{"formula": "PtSn2HfSe8", "sg": "Cm", "case": "two-dimensional (2D) nanosheet, 2L", "xc": "rev-vdW-DF2", "cleavage energy [J m-2]": 0.34}